Within detailed balance with unit sticking on RPBE//rev-vdW-DF2, C₆H₆* on Ir(211) (remark: the same calculation in rev-vdW-DF2 missed its lab check on binding energies) is found to have a log10 of the desorption rate constant in s⁻¹ (200 °C) of 6.1, a log10 of the desorption rate constant in s⁻¹ (300 °C) of 8.1 and a log10 of the desorption rate constant in s⁻¹ (400 °C) of 9.5.
(1-ethyl-1,4-cyclohexadiene)(ethylbenzene)ruthenium adsorbed on a full inhibitor layer of acetylacetone (enol) (bound by Hacac + NH2* → C5H7O2* + NH3; 3.4 per nm²) on amorphous Si3N4 with 4.3 NH2 and 4.3 NH per nm² (1.16 nm² cell, gas at 10 Pa) was studied in transition-state theory on r2SCAN+rVV10 (remark: not checked against measurements; crowded by its periodic images; one patch of a glass that a learned potential made; the slab has a lower form; with estimated vibrations), where its log10 of the equilibrium fractional coverage by the intact molecule, ignoring reactions (250 °C) equals -7.4.
CCHCCHCC(ads) → CCHCC(ads) + CHC(ads) on Ru(101̄5) was studied in harmonic transition-state theory on optB88-vdW//rev-vdW-DF2 (remark: the same calculation in rev-vdW-DF2 missed its lab check on barriers), where its log10 of the forward rate constant in s⁻¹ (200 °C) equals 3.7, its log10 of the forward rate constant in s⁻¹ (300 °C) equals 5.3, its log10 of the forward rate constant in s⁻¹ (400 °C) equals 6.5 and its log10 of the backward rate constant in s⁻¹ (300 °C, per site at unit coverages) equals -0.4.
Within HSE06 on r2SCAN+rVV10 geometries, the polar Pca2₁ phase of ZrO₂ with 6.25 cat.% Co and compensating vacancies on 3.12% of O sites (fully relaxed, one Zr₃₀Co₂O₆₂ SQS, lowest unconstrained polarization switching pathway found for 32 f.u.) (remark: not checked against measurements; its saddle is one of uniform reversal) is found to have a switching barrier of 20.4 meV per formula unit.
Within r2SCAN with half a core hole, an O atom (neighbours Ga at 1.89 Å (which has 4 O), Zn at 1.97 Å (4 O), Zn at 2.06 Å (4 O), In at 2.15 Å (5 O)) in amorphous In-Ga-Zn oxide (In:Ga:Zn = 1:2:1) (defect-free, quenched sample 2, 1 eV broadening, energy scale calibrated to ZnO's measured peak) (remark: such values missed their lab check; a learned potential made the glass) is found to have an onset of the O K-edge absorption (where the cross-section reaches 0.25 Mb) of 532.31 eV, a centroid of the O K-edge absorption (over 528 to 548 eV) of 538.82 eV, a peak energy of the O K-edge absorption (1st of 2 peaks) of 535.1 eV and a peak energy of the O K-edge absorption (2nd of 2 peaks) of 538.7 eV.
Interstitial N (Nᵢ) diffusion in Cu (space group Fm3̄m) (rate-limiting transition state for 3D diffusion, N adjacent to 4 Cu) was studied in r2SCAN (remark: rough, from a coarse k-mesh), where its relaxation volume equals 13.3 Å³.
W(NtBu)2(NMe2)2 adsorbed on Si(111), with one CH3 on each top Si atom (adsorbed without dissociation, 0.65/nm²) was studied in HSE06-D3//r2SCAN+rVV10 (remark: not checked against measurements), where its adsorption energy (negative if bound) equals -0.69 eV.
Within r2SCAN+rVV10, the reaction Mo(CO)6 → Mo(CO)5* + CO at a full inhibitor layer of butylphosphonic acid (bound by BuPO3H2 + OH* → PC4H10O3* + H2O; 5.4 per nm²) on amorphous Al₂O₃ with 7.2 OH per 100 Å² of surface (slab cell with a surface area of 1.11 nm²) (remark: not checked against measurements; a structure isn't fully relaxed; from a constrained structure, not a true saddle; one patch of a glass that a learned potential made; the reference layer relaxed to a lower form; the slab has a lower form) is found to have a transition-state energy (relative to the separated reactants) of 11.55 eV and an activation barrier (from the adsorbed state) of 12.03 eV.
Within ωB97M-V//ωB97X-D3(BJ), the reaction MoOCl₄(g) → MoCl₄(g) + O(g) (remark: not checked against measurements; unsure, as CCSD(T) disagrees) is found to have a bond dissociation energy at 0 K of 4.34 eV.
Within r2SCAN+rVV10, polar orthorhombic Hf₀.₅Zr₀.₅O₂ with Ge substituting for 6.25% of the cations ((111) film, in-plane biaxial strain +1%, a single quasi-random Hf₁₅Zr₁₅Ge₂O₆₄ configuration) is found to have a volume per cation site of 33.76 Å³, a mean polar displacement of the anions from their fluorite sites of 0.228 Å and a mean in-plane stress (positive if tensile) of 2.5 GPa.
CH₃NH adsorbed at the Si-terminated (011) face of MnP-structured RhSi, with axes b < a < c was studied in rev-vdW-DF2, where its net Bader charge on the adsorbate equals -0.69 e, its work function change on adsorption (one adsorbate per 1.58 nm²) equals -0.27 eV and its highest harmonic wavenumber of the adsorbate equals 3452 cm-1.
the aqueous-phase deprotonation reaction C₄H₈NO₄⁺ → C₄H₇NO₄ + H⁺ (ligand, in any protonation state: iminodiacetate) was studied in ωB97M-V/SMD//B3LYP-D4 with 12 explicit outer waters (remark: the method's mean absolute error on like measurements is 1.1 log units), where its pKa at 25 °C equals 0.9 and its standard Gibbs energy of reaction at 25 °C equals 5.3 kJ/mol.